Computed values

DFT (PBE) predicts that ordered PbS₀.₅Se₀.₅ (space group R-3m) (+0.75% biaxial strain in the (0001) plane) has an energy relative to the unstrained structure of 0.709 meV/atom and a half-trace of the in-plane stress tensor (compression negative) of 0.550 GPa. MACE-MPA-0 (machine-learned potential) gives AuAg3In2 (space group P-6m2) (+3.6% biaxial strain in the (0001) plane, other dimensions held) an energy relative to the unstrained structure of 22.84 meV/atom and a half-trace of the in-plane stress tensor (compression negative) of 4.518 GPa. r2SCAN meta-GGA gives Sc4InAlN6 (space group C2/m) (-2% uniaxial strain along [001]) an energy relative to the unstrained structure of 5.581 meV/atom and an axial stress under uniaxial loading (tensile positive) of -8.141 GPa. MEAM (force field) predicts that Co₄NiAl₅ (space group P4/m) (-3.6% biaxial strain in the (001) plane) has an energy relative to the unstrained structure of 26.54 meV/atom and a half-trace of the in-plane stress tensor (compression negative) of -10.05 GPa. PET-MAD-S 1.6 (machine-learned potential) gives ordered GaP₀.₅Sb₀.₅ (space group R3m) (-3.6% biaxial strain in the (11-20) plane) an energy relative to the unstrained structure of 28.14 meV/atom and a half-trace of the in-plane stress tensor (compression negative) of -5.296 GPa. r2SCAN meta-GGA gives AgIn (space group P3m1) (+0.8% biaxial strain in the (0001) plane) an energy relative to the unstrained structure of 0.596 meV/atom and a half-trace of the in-plane stress tensor (compression negative) of 0.522 GPa. DFT-LDA predicts that Ba2ZrTiO6 (space group Fm-3m) (+2% uniaxial strain along [001]) has an energy relative to the unstrained structure of 4.371 meV/atom and an axial stress under uniaxial loading (tensile positive) of 5.441 GPa. MACE-MPA-0 (machine-learned potential) gives TaSiC₂ (space group P3m1) (+0.75% biaxial strain in the (0001) plane) an energy relative to the unstrained structure of 1.436 meV/atom and a half-trace of the in-plane stress tensor (compression negative) of 2.463 GPa.